Relaxed structures from a DFT study of interstitial O near the interface of SiO2 on the polar faces of GaN

They can include metastable forms and reference structures, such as a clean host or a free molecule. Learned potentials proposed many of the starting structures, and made any amorphous part.

A periodic cell (Ga79H6N75O74Si33, net moment 2 μB), relaxed in r2SCAN:
267
Lattice="11.4786 0 0 -0.4415 11.4701 0 0.483 -0.349 25.1699" pbc="T T T"
N 2.292 8.862 0.435
N 8.452 7.217 0.504
N 4.585 11.127 0.595
N 9.372 4.198 0.698
N 6.24 4.897 0.744
N 3.212 5.748 0.717
N 0.108 6.494 0.715
N 5.402 8.024 0.683
N 1.88 0.477 0.845
N 1.002 3.487 0.847
N 10.703 9.578 0.822
N 7.713 10.364 0.831
N 10.305 1.204 0.902
N 7.187 1.94 0.889
N 4.1 2.741 0.964
Ga 10.245 7.75 1.249
Ga 4.064 9.362 1.212
Ga 3.712 0.899 1.341
Ga 8.006 5.448 1.265
Ga 1.87 7.076 1.263
Ga 7.19 8.56 1.318
Ga 1.021 10.106 1.317
Ga 6.75 0.127 1.372
Ga 8.967 2.447 1.431
Ga 2.753 4.013 1.442
Ga 11.112 4.754 1.361
Ga 4.987 6.216 1.371
Ga 0.556 1.722 1.494
Ga 5.871 3.201 1.522
Ga 9.445 10.903 1.484
N 1.888 7.06 3.247
N 10.242 7.79 3.24
N 4.082 9.332 3.215
N 6.742 0.138 3.333
N 3.673 0.908 3.323
N 11.137 4.739 3.32
N 8.05 5.51 3.257
N 4.973 6.27 3.314
N 7.179 8.549 3.271
N 1.015 10.086 3.28
N 0.575 1.699 3.413
N 8.941 2.456 3.382
N 5.86 3.207 3.436
N 2.756 3.995 3.376
N 9.408 10.861 3.408
Ga 0.111 6.537 3.902
Ga 8.497 7.276 3.932
Ga 5.404 8.063 3.918
Ga 2.341 8.826 3.927
Ga 10.732 9.555 3.939
Ga 1.905 0.399 3.953
Ga 10.279 1.189 4.01
Ga 7.183 1.915 4.006
Ga 4.076 2.695 4
Ga 0.988 3.492 4.003
Ga 9.368 4.255 3.966
Ga 6.306 5.013 3.979
Ga 3.204 5.789 3.956
Ga 7.622 10.33 3.957
Ga 4.535 11.095 3.953
N 1.892 0.407 5.904
N 10.278 1.182 5.949
N 7.17 1.93 5.943
N 0.986 3.479 5.94
N 9.37 4.259 5.921
N 6.294 5.018 5.928
N 3.213 5.782 5.91
N 0.119 6.536 5.875
N 8.497 7.29 5.895
N 5.416 8.059 5.892
N 2.347 8.829 5.892
N 10.74 9.572 5.894
N 7.618 10.336 5.907
N 4.537 11.103 5.918
N 4.074 2.71 5.952
Ga 8.937 2.462 6.543
Ga 1.883 7.049 6.53
Ga 10.264 7.799 6.529
Ga 1.022 10.102 6.541
Ga 9.395 10.843 6.514
Ga 6.747 0.143 6.567
Ga 3.647 0.909 6.553
Ga 0.579 1.681 6.565
Ga 5.857 3.23 6.557
Ga 2.745 4.006 6.557
Ga 11.144 4.757 6.551
Ga 8.047 5.52 6.588
Ga 4.974 6.285 6.577
Ga 7.178 8.563 6.561
Ga 4.108 9.324 6.569
N 9.404 10.836 8.446
N 6.758 0.153 8.523
N 3.647 0.921 8.504
N 0.586 1.671 8.519
N 8.925 2.459 8.469
N 5.849 3.242 8.505
N 2.712 4.021 8.501
N 11.142 4.752 8.505
N 8.028 5.514 8.547
N 4.972 6.279 8.55
N 1.884 7.053 8.48
N 10.251 7.816 8.484
N 7.182 8.57 8.52
N 4.124 9.325 8.544
N 1.045 10.123 8.501
Ga 10.254 1.164 9.056
Ga 7.169 1.959 9.142
Ga 4.057 2.742 9.061
Ga 9.371 4.225 9.136
Ga 0.113 6.552 9.099
Ga 2.331 8.818 9.134
Ga 10.75 9.605 9.088
Ga 4.544 11.144 9.13
Ga 1.909 0.421 9.226
Ga 0.966 3.456 9.183
Ga 6.267 4.996 9.248
Ga 3.196 5.781 9.18
Ga 8.491 7.296 9.184
Ga 5.455 8.039 9.216
Ga 7.668 10.35 9.174
N 10.203 1.143 10.933
N 3.999 2.796 10.945
N 0.089 6.599 11.022
N 10.93 9.649 11.012
N 7.129 1.972 11.091
N 9.36 4.197 11.058
N 3.172 5.792 11.127
N 8.477 7.28 11.132
N 2.386 8.814 11.086
N 7.728 10.37 11.106
N 4.538 11.166 11.116
N 0.895 3.42 11.171
N 5.477 8.052 11.23
N 1.958 0.456 11.27
N 6.229 4.976 11.27
Ga 4.141 9.355 11.493
Ga 6.81 0.166 11.699
Ga 3.762 1.08 11.745
Ga 0.409 1.561 11.736
Ga 8.931 2.409 11.695
Ga 5.732 3.14 11.738
Ga 11.1 4.802 11.675
Ga 10.256 7.867 11.668
Ga 2.691 3.997 11.768
Ga 8.055 5.473 11.764
Ga 1.847 7.047 11.777
Ga 9.555 10.813 11.801
Ga 7.284 8.637 11.912
Ga 1.134 10.096 11.882
Ga 4.911 6.283 11.959
O 9.777 9.149 12.938
O 11.08 0.438 13.219
O 4.867 2.072 13.205
H 2.668 3.942 13.3
H 1.645 7.012 13.319
O 11.064 5.399 13.385
O 6.673 -0.025 13.463
O 9.039 2.066 13.475
O 8.398 5.309 13.516
O 1.507 9.78 13.62
O 7.174 8.969 13.703
O 4.784 6.29 13.783
Si 9.892 0.954 14.277
Si 9.776 5.389 14.342
Si 7.056 10.431 14.401
O 8.537 11.122 14.666
Si 4.932 2.449 14.812
O 3.177 8.057 14.831
O 6.092 3.605 14.891
Si 2.404 9.484 14.91
O 3.577 10.616 14.938
Si 3.918 6.641 15.103
O 3.462 2.962 15.263
O 9.898 4.141 15.343
O 2.745 5.505 15.305
O 9.749 6.74 15.264
O 10.597 1.604 15.577
O 6.135 10.35 15.748
O 5.334 1.23 15.777
O 0.909 3.518 15.782
Si 2.44 4.035 15.925
O 7.446 5.765 16.012
Si 4.718 11.1 15.991
Si 10.851 3.115 16.119
Si 6.821 4.255 16.197
O 1.558 9.52 16.273
Si 8.617 6.864 16.405
O 4.774 6.758 16.514
O 8.265 8.447 16.619
O 7.859 3.189 16.823
O 10.532 9.854 16.864
O 5.633 4.432 17.294
O 2.692 4.101 17.495
Si 0.53 9.565 17.495
Si 9.053 9.59 17.478
O 4.18 10.776 17.48
O 10.345 3.17 17.675
O 8.144 10.919 17.697
Si 5.286 5.923 17.838
O 9.159 6.392 17.862
Si 8.78 3.115 18.166
O 0.555 8.148 18.305
O 0.969 10.771 18.508
O 6.626 6.426 18.65
Si 2.779 4.846 18.906
O 4.088 5.811 18.917
Si 4.85 -0.232 19.017
Si 7.995 0.217 19.02
O 8.495 1.746 18.957
O 9.39 9.115 19
O 6.407 0.142 19.136
Si 8.149 5.943 19.054
O 8.329 4.33 19.155
O 1.475 5.767 19.163
O 4.012 1.134 19.285
Si 1.001 7.253 19.585
O 2.913 3.631 19.941
Si 1.197 -0.169 20.034
O 3.981 10.006 20.002
O 1.662 1.364 20.28
Si 3.136 2.075 20.281
O 2.268 7.981 20.274
Si 9.451 10.042 20.337
O 8.598 6.619 20.447
O 8.127 10.957 20.357
O 10.679 11.092 20.399
O 11.242 7.052 20.633
Si 2.84 9.335 20.948
O 1.63 10.405 21.052
Si 9.791 7.323 21.287
O 9.565 8.917 21.476
O 3.958 2.188 21.666
O 5.345 0.034 22.323
O 3.237 8.928 22.478
Si 4.833 1.472 22.8
O 9.662 6.727 22.818
O 5.735 8.957 23.399
O 4.911 4.461 23.511
O 11.065 4.581 23.539
O 1.106 7.654 23.511
O 6.048 2.233 23.568
O 9.769 2.228 23.617
O 8.358 4.413 23.63
O 2.321 5.048 23.558
O 1.118 1.2 23.727
O 6.974 6.563 23.651
O 7.785 -0.246 23.793
O 4.277 6.907 23.796
O 8.332 8.637 23.807
Si 2.275 8.707 23.782
Ga 5.598 10.697 23.767
O 9.913 10.658 23.817
O 3.699 1.032 23.947
Ga 0.753 5.901 23.921
Si 8.53 7.05 23.929
O 1.629 10.207 23.873
Si 9.787 3.769 24.042
Ga 6.6 4.003 23.961
Ga 10.853 0.899 24.096
Si 3.771 5.383 24.089
Si 5.734 7.558 24.081
Si 8.445 10.171 24.228
Si 2.307 0.285 24.254
H 7.641 1.563 25.033
H 1.498 3.089 24.993
H 11.133 9.348 24.975
H 4.659 2.422 25.118

A periodic cell (Ga79H6N75O74Si33, charge +1, net moment 1 μB), relaxed in r2SCAN:
267
Lattice="11.4786 0 0 -0.4415 11.4701 0 0.483 -0.349 25.1699" pbc="T T T"
N 2.263 8.854 0.428
N 8.429 7.208 0.499
N 4.558 11.112 0.595
N 9.342 4.185 0.698
N 6.215 4.883 0.744
N 3.188 5.737 0.706
N 0.081 6.482 0.708
N 5.381 8.011 0.675
N 1.842 0.455 0.848
N 0.969 3.468 0.847
N 10.67 9.563 0.823
N 7.684 10.351 0.831
N 10.274 1.192 0.91
N 7.158 1.925 0.897
N 4.071 2.726 0.969
Ga 10.216 7.735 1.245
Ga 4.037 9.346 1.202
Ga 3.677 0.882 1.332
Ga 7.979 5.439 1.257
Ga 1.842 7.063 1.251
Ga 7.164 8.547 1.314
Ga 0.986 10.087 1.317
Ga 6.721 0.111 1.373
Ga 8.935 2.434 1.434
Ga 2.722 3.999 1.426
Ga 11.083 4.741 1.353
Ga 4.961 6.204 1.361
Ga 0.524 1.703 1.5
Ga 5.842 3.186 1.521
Ga 9.413 10.889 1.486
N 1.85 7.039 3.24
N 10.203 7.77 3.241
N 4.046 9.31 3.212
N 6.707 0.114 3.338
N 3.631 0.884 3.322
N 11.098 4.719 3.317
N 8.013 5.492 3.253
N 4.941 6.248 3.307
N 7.144 8.531 3.274
N 0.972 10.064 3.281
N 0.536 1.671 3.423
N 8.902 2.433 3.392
N 5.822 3.183 3.438
N 2.718 3.97 3.362
N 9.368 10.839 3.415
Ga 3.166 5.762 3.93
Ga 0.071 6.518 3.893
Ga 8.459 7.255 3.927
Ga 5.367 8.041 3.908
Ga 2.3 8.807 3.913
Ga 10.692 9.533 3.938
Ga 4.498 11.076 3.941
Ga 1.868 0.37 3.956
Ga 10.238 1.163 4.016
Ga 7.142 1.889 4.007
Ga 4.035 2.671 3.99
Ga 0.951 3.47 3.986
Ga 9.326 4.236 3.957
Ga 6.271 4.988 3.969
Ga 7.586 10.31 3.963
N 1.846 0.367 5.919
N 0.941 3.451 5.923
N 9.314 4.233 5.916
N 6.255 4.98 5.924
N 3.169 5.742 5.88
N 0.07 6.511 5.876
N 8.45 7.263 5.901
N 5.372 8.029 5.894
N 2.295 8.811 5.882
N 10.689 9.542 5.902
N 7.578 10.311 5.93
N 4.495 11.081 5.912
N 10.228 1.149 5.971
N 7.119 1.893 5.952
N 4.025 2.676 5.95
Ga 0.539 1.659 6.544
Ga 8.882 2.439 6.532
Ga 2.696 3.974 6.542
Ga 11.092 4.718 6.519
Ga 4.923 6.238 6.542
Ga 1.853 7.019 6.487
Ga 10.212 7.775 6.53
Ga 4.056 9.306 6.535
Ga 9.357 10.806 6.537
Ga 6.695 0.109 6.577
Ga 3.605 0.876 6.553
Ga 5.805 3.194 6.551
Ga 7.997 5.497 6.587
Ga 7.135 8.534 6.553
Ga 0.961 10.064 6.555
N 1.875 7.017 8.421
N 3.596 0.873 8.519
N 0.542 1.65 8.506
N 8.859 2.438 8.468
N 5.79 3.193 8.51
N 2.659 3.974 8.491
N 11.079 4.698 8.471
N 4.916 6.216 8.514
N 10.19 7.777 8.503
N 7.129 8.54 8.542
N 4.069 9.308 8.51
N 0.959 10.065 8.544
N 9.371 10.789 8.502
N 6.695 0.103 8.554
N 7.968 5.499 8.567
Ga 10.208 1.158 8.999
Ga 0.103 6.503 8.982
Ga 7.11 1.913 9.137
Ga 3.995 2.704 9.065
Ga 9.31 4.208 9.123
Ga 5.361 7.999 9.078
Ga 2.304 8.77 9.109
Ga 1.843 0.382 9.18
Ga 0.913 3.438 9.163
Ga 6.208 4.947 9.231
Ga 3.143 5.731 9.165
Ga 8.434 7.273 9.209
Ga 10.689 9.523 9.177
Ga 7.613 10.318 9.176
Ga 4.477 11.086 9.174
N 10.181 1.186 10.88
N 0.168 6.503 10.851
N 3.935 2.773 10.966
N 2.323 8.767 11.024
N 7.091 1.903 11.093
N 9.29 4.211 11.068
N 3.105 5.691 11.11
N 5.256 7.649 11.05
N 7.719 10.379 11.139
N 1.854 0.398 11.246
N 0.824 3.406 11.199
N 8.419 7.278 11.22
N 4.439 11.187 11.175
N 6.181 4.865 11.262
N 10.727 9.467 11.291
Ga 11.043 4.825 11.591
Ga 6.73 0.129 11.742
Ga 3.648 1.08 11.7
Ga 0.374 1.572 11.698
Ga 8.875 2.414 11.656
Ga 5.693 3.048 11.749
Ga 10.303 7.556 11.681
Ga 9.513 10.94 11.677
Ga 2.61 3.945 11.811
Ga 7.952 5.428 11.807
Ga 1.832 6.995 11.761
Ga 1.034 10.022 11.8
Ga 4.788 5.993 12.007
O 5.424 8.665 11.969
Ga 3.711 9.631 11.981
Ga 7.48 8.731 12.083
O 10.609 6.057 13.045
O 10.996 0.364 13.18
O 4.935 2.077 13.256
H 2.645 3.887 13.339
H 1.653 7.066 13.285
O 8.998 2.066 13.432
O 2.251 9.893 13.357
O 6.234 11.23 13.485
O 8.177 5.339 13.592
O 4.845 6.327 13.788
O 7.639 8.997 13.849
Si 9.891 1.02 14.264
Si 9.606 5.614 14.265
Si 7.183 10.424 14.504
O 8.564 11.249 14.81
Si 5.045 2.475 14.854
O 6.139 3.689 14.916
O 10.178 4.302 14.987
O 3.342 8.111 14.962
Si 2.636 9.547 14.958
Si 4.04 6.656 15.155
O 3.708 10.717 15.164
O 9.666 6.882 15.271
O 3.584 2.952 15.356
O 2.878 5.529 15.351
O 10.69 1.756 15.451
O 1.049 3.583 15.7
O 5.566 1.287 15.815
O 6.253 10.32 15.829
Si 10.967 3.277 15.954
Si 2.568 4.059 15.963
O 1.444 9.603 16.028
O 7.478 5.837 16.082
Si 4.914 11.18 16.135
Si 6.876 4.314 16.223
O 4.916 6.764 16.542
Si 8.601 6.975 16.476
O 7.995 3.279 16.749
O 8.241 8.546 16.702
O 10.538 9.912 16.877
O 5.731 4.441 17.369
Si 0.572 9.619 17.408
O 10.445 3.4 17.494
O 2.731 4.132 17.542
Si 9.074 9.667 17.544
O 4.417 10.88 17.628
O 8.184 11.001 17.764
Si 5.381 5.944 17.893
O 9.23 6.501 17.888
Si 8.925 3.228 18.091
O 0.657 8.198 18.206
O 1.088 10.806 18.407
O 6.708 6.466 18.704
O 8.728 1.852 18.894
Si 2.841 4.91 18.937
O 4.155 5.867 18.932
O 9.432 9.171 19.045
Si 8.144 0.361 19.092
O 8.452 4.399 19.115
Si 8.242 6.009 19.086
Si 5.031 -0.124 19.17
O 1.549 5.851 19.174
O 6.561 0.357 19.304
O 4.125 1.202 19.387
Si 1.075 7.352 19.547
Si 1.325 -0.105 19.938
O 3.001 3.716 19.991
O 1.701 1.456 20.144
O 4.177 10.054 20.081
O 2.334 8.117 20.206
Si 3.176 2.148 20.31
O 10.833 11.089 20.345
Si 9.561 10.106 20.374
O 8.298 11.104 20.418
O 8.686 6.67 20.478
O 11.311 7.173 20.598
Si 2.953 9.417 20.95
O 1.809 10.561 20.985
Si 9.874 7.392 21.314
O 9.643 8.985 21.516
O 3.886 2.219 21.754
O 5.331 0.059 22.329
O 3.238 8.955 22.485
Si 4.8 1.479 22.84
O 9.713 6.765 22.832
O 5.728 8.956 23.391
O 4.906 4.474 23.493
O 11.05 4.564 23.541
O 2.306 5.039 23.547
O 1.107 7.634 23.483
O 6.017 2.235 23.61
O 9.736 2.221 23.617
O 8.345 4.424 23.623
O 6.972 6.566 23.634
O 1.095 1.197 23.73
O 7.762 -0.248 23.797
O 4.262 6.908 23.787
O 8.321 8.635 23.795
Si 2.256 8.703 23.772
Ga 5.577 10.693 23.767
O 9.891 10.659 23.826
Ga 0.737 5.888 23.915
Si 8.532 7.05 23.917
O 1.583 10.193 23.856
O 3.681 0.992 23.981
Si 9.765 3.761 24.041
Ga 6.585 4.008 23.964
Ga 10.828 0.899 24.103
Si 3.756 5.381 24.075
Si 5.724 7.553 24.068
Si 8.422 10.167 24.228
Si 2.271 0.266 24.257
H 7.611 1.549 25.04
H 1.459 3.061 24.993
H 11.099 9.339 24.976
H 4.646 2.409 25.125

A periodic cell (Ga79H6N75O74Si33), relaxed in r2SCAN:
267
Lattice="11.4786 0 0 -0.4415 11.4701 0 0.483 -0.349 25.1699" pbc="T T T"
N 2.271 8.857 0.427
N 8.435 7.212 0.498
N 4.564 11.117 0.602
N 9.347 4.189 0.698
N 6.221 4.887 0.743
N 3.194 5.741 0.711
N 0.088 6.487 0.712
N 5.387 8.014 0.68
N 1.852 0.462 0.845
N 0.978 3.474 0.847
N 10.678 9.57 0.822
N 7.69 10.355 0.83
N 10.28 1.196 0.907
N 7.163 1.929 0.898
N 4.078 2.731 0.969
Ga 4.043 9.349 1.213
Ga 3.685 0.889 1.345
Ga 7.984 5.443 1.266
Ga 1.85 7.068 1.261
Ga 10.222 7.741 1.251
Ga 7.17 8.551 1.322
Ga 0.996 10.092 1.319
Ga 6.728 0.115 1.386
Ga 8.941 2.438 1.438
Ga 2.73 4.004 1.436
Ga 11.089 4.745 1.359
Ga 4.968 6.208 1.37
Ga 0.53 1.709 1.501
Ga 5.848 3.193 1.529
Ga 9.418 10.894 1.491
N 1.86 7.048 3.245
N 10.209 7.777 3.24
N 4.052 9.318 3.214
N 6.712 0.12 3.344
N 3.639 0.893 3.326
N 11.105 4.725 3.316
N 8.018 5.499 3.257
N 4.949 6.258 3.311
N 7.15 8.538 3.276
N 0.981 10.072 3.279
N 0.541 1.681 3.42
N 8.908 2.439 3.389
N 5.829 3.194 3.442
N 2.727 3.981 3.368
N 9.372 10.846 3.414
Ga 3.18 5.773 3.95
Ga 0.079 6.524 3.899
Ga 8.464 7.263 3.939
Ga 5.373 8.05 3.925
Ga 2.309 8.817 3.928
Ga 10.698 9.541 3.941
Ga 1.873 0.381 3.962
Ga 10.244 1.171 4.022
Ga 7.147 1.899 4.015
Ga 4.043 2.681 4.004
Ga 0.959 3.478 3.995
Ga 9.332 4.242 3.962
Ga 6.274 5 3.988
Ga 7.59 10.314 3.978
Ga 4.501 11.08 3.958
N 1.849 0.383 5.914
N 0.953 3.462 5.926
N 9.323 4.238 5.913
N 6.255 5 5.938
N 3.192 5.759 5.896
N 0.08 6.518 5.871
N 8.455 7.273 5.905
N 5.378 8.044 5.898
N 2.305 8.826 5.89
N 10.693 9.552 5.892
N 7.579 10.314 5.936
N 4.494 11.087 5.921
N 10.234 1.157 5.967
N 7.123 1.905 5.952
N 4.031 2.691 5.955
Ga 8.887 2.445 6.54
Ga 11.1 4.727 6.527
Ga 1.863 7.03 6.496
Ga 10.223 7.784 6.531
Ga 9.359 10.812 6.543
Ga 6.696 0.119 6.586
Ga 3.607 0.891 6.561
Ga 0.542 1.672 6.556
Ga 5.811 3.211 6.565
Ga 2.707 3.994 6.56
Ga 8.007 5.502 6.596
Ga 4.94 6.274 6.597
Ga 7.133 8.536 6.59
Ga 4.07 9.309 6.576
Ga 0.962 10.08 6.555
N 1.886 7.03 8.418
N 6.687 0.116 8.546
N 3.589 0.901 8.514
N 0.539 1.668 8.511
N 8.862 2.437 8.467
N 5.796 3.214 8.513
N 2.671 4.009 8.503
N 11.09 4.704 8.47
N 10.214 7.784 8.487
N 4.074 9.315 8.546
N 0.948 10.093 8.524
N 9.366 10.795 8.495
N 7.987 5.492 8.558
N 4.948 6.277 8.572
N 7.129 8.531 8.56
Ga 10.207 1.158 9.011
Ga 0.119 6.508 8.989
Ga 7.109 1.922 9.147
Ga 4.001 2.729 9.074
Ga 9.324 4.202 9.13
Ga 2.283 8.794 9.103
Ga 1.842 0.398 9.191
Ga 0.928 3.452 9.179
Ga 3.171 5.771 9.197
Ga 8.463 7.264 9.202
Ga 10.686 9.532 9.18
Ga 7.602 10.319 9.173
Ga 4.465 11.109 9.181
Ga 6.224 4.968 9.254
Ga 5.371 8.053 9.277
N 10.167 1.156 10.89
N 0.204 6.485 10.853
N 3.94 2.808 10.967
N 2.216 8.804 10.991
N 7.081 1.895 11.095
N 9.322 4.171 11.068
N 3.191 5.773 11.133
N 7.659 10.33 11.116
N 1.849 0.419 11.241
N 0.858 3.412 11.202
N 8.524 7.216 11.173
N 4.405 11.203 11.152
N 6.213 4.884 11.263
N 5.607 7.86 11.309
N 10.692 9.47 11.268
Ga 11.068 4.815 11.594
Ga 6.696 0.096 11.726
Ga 3.649 1.113 11.708
Ga 0.362 1.571 11.697
Ga 8.866 2.387 11.671
Ga 5.7 3.075 11.745
Ga 10.337 7.548 11.664
Ga 9.444 10.898 11.676
Ga 2.655 4.016 11.818
Ga 7.999 5.414 11.784
Ga 1.857 7.029 11.76
Ga 0.969 10.055 11.806
Ga 7.334 8.573 11.927
Ga 3.605 9.65 11.945
Ga 4.907 6.153 12.007
O 4.99 8.634 12.45
O 10.652 6.017 13.057
O 11.007 0.333 13.171
O 4.898 2.061 13.236
H 2.636 3.928 13.345
H 1.642 7.081 13.279
O 9.017 2.032 13.444
O 2.142 9.893 13.363
O 6.742 -0.12 13.489
O 8.205 5.303 13.576
O 7.607 8.984 13.688
O 4.825 6.186 13.834
Si 9.894 0.96 14.261
Si 9.63 5.573 14.254
Si 7.186 10.378 14.411
Si 5.034 2.431 14.837
O 8.591 11.16 14.785
O 6.148 3.628 14.898
Si 2.597 9.504 14.923
O 10.178 4.26 14.997
O 3.28 8.056 14.952
O 3.698 10.653 15.118
Si 4.006 6.615 15.151
O 9.671 6.838 15.271
O 3.586 2.925 15.361
O 2.833 5.501 15.399
O 10.666 1.696 15.472
O 1.042 3.509 15.7
O 6.251 10.252 15.745
O 5.543 1.23 15.79
Si 10.956 3.22 15.953
Si 2.552 4.013 15.965
O 1.435 9.584 16.032
O 7.454 5.813 16.063
Si 4.919 11.112 16.071
Si 6.861 4.286 16.197
O 4.88 6.75 16.549
Si 8.586 6.939 16.453
O 7.984 3.265 16.745
O 8.231 8.511 16.672
O 10.52 9.895 16.872
O 5.708 4.414 17.337
Si 0.555 9.598 17.396
O 10.436 3.358 17.497
Si 9.047 9.643 17.513
O 2.7 4.06 17.552
O 4.439 10.82 17.581
O 8.144 10.969 17.741
Si 5.356 5.911 17.875
O 9.202 6.47 17.876
Si 8.912 3.201 18.083
O 0.635 8.179 18.205
O 1.071 10.783 18.401
O 6.683 6.423 18.702
O 8.703 1.821 18.88
Si 2.815 4.867 18.927
O 4.136 5.814 18.924
O 9.396 9.146 19.02
Si 5.005 -0.153 19.115
Si 8.111 0.333 19.068
O 8.444 4.368 19.117
Si 8.22 5.976 19.074
O 1.529 5.821 19.158
O 6.528 0.341 19.289
O 4.086 1.17 19.322
Si 1.061 7.323 19.534
Si 1.3 -0.139 19.931
O 2.965 3.684 19.997
O 4.14 10.044 20.054
O 1.69 1.416 20.158
O 2.328 8.077 20.194
Si 3.166 2.113 20.283
Si 9.53 10.082 20.345
O 10.801 11.07 20.322
O 8.264 11.075 20.394
O 8.672 6.643 20.466
O 11.299 7.151 20.591
Si 2.933 9.388 20.931
O 1.766 10.507 20.979
Si 9.857 7.371 21.297
O 9.621 8.964 21.492
O 3.921 2.182 21.705
O 5.329 0.035 22.342
O 3.236 8.931 22.466
Si 4.813 1.469 22.825
O 9.702 6.76 22.823
O 5.727 8.955 23.399
O 4.903 4.464 23.502
O 11.051 4.574 23.543
O 1.105 7.643 23.49
O 6.031 2.232 23.586
O 9.75 2.226 23.613
O 8.347 4.419 23.621
O 2.309 5.046 23.551
O 6.976 6.568 23.637
O 1.099 1.195 23.727
O 7.769 -0.247 23.794
O 4.27 6.904 23.789
O 8.327 8.639 23.793
Si 2.266 8.704 23.768
O 1.613 10.202 23.849
Ga 5.584 10.692 23.784
O 9.896 10.66 23.82
Ga 0.742 5.896 23.923
Si 8.534 7.054 23.918
O 3.682 1.021 23.969
Si 9.77 3.765 24.043
Ga 6.588 4.003 23.966
Ga 10.834 0.9 24.105
Si 3.76 5.38 24.083
Si 5.729 7.553 24.077
Si 8.429 10.17 24.228
Si 2.284 0.276 24.255
H 7.613 1.549 25.042
H 1.471 3.07 24.993
H 11.105 9.343 24.975
H 4.644 2.411 25.125
